DFT results

| Formula | Symmetry | Functional | F_vib(50 K) [meV atom⁻¹] | F_vib(100 K) [meV atom⁻¹] | F_vib(200 K) [meV atom⁻¹] | F_vib(298 K) [meV atom⁻¹] | F_vib(600 K) [meV atom⁻¹] | F_vib(1000 K) [meV atom⁻¹] |
|---|---|---|---|---|---|---|---|---|
| CmHBr2 | P63/mmc | r2SCAN+rVV10 | 62 | 58 | 37 | 8 | -119 | -340 |
| BaCr2(P2O7)2 | P-1 | r2SCAN+U | 95 | 94 | 87 | 75 | 5 | -138 |
| SrNb8O14 | Pbam | r2SCAN | 65 | 64 | 56 | 40 | -44 | -212 |
| Gd3CdAlS7 | P6_3 | r2SCAN | 36 | 32 | 14 | -14 | -142 | -370 |
| AgReO4 | I4_1/a | r2SCAN | 64 | 59 | 43 | 18 | -94 | -297 |
| FeAl(BO3)2 | R-3 | r2SCAN+U | 107 | 107 | 103 | 95 | 40 | -83 |
| double perovskite NaGdMgWO6 | - | r2SCAN | 65 | 64 | 55 | 38 | -50 | -222 |
| Cs2LiScI6 | P-3m1 | r2SCAN+rVV10 | 14 | 3 | -34 | -82 | -275 | -591 |
| Co21Ge2B6 | Fm-3m | r2SCAN | 51 | 50 | 39 | 19 | -81 | -271 |
| InS | R3m | r2SCAN+rVV10 | 25 | 18 | -8 | -45 | -201 | -469 |
| Rb3SbS3 | P213 | r2SCAN+rVV10 | 22 | 15 | -14 | -53 | -218 | -497 |
| RbLa2NbO6 | C2/m | r2SCAN | 55 | 53 | 40 | 19 | -83 | -275 |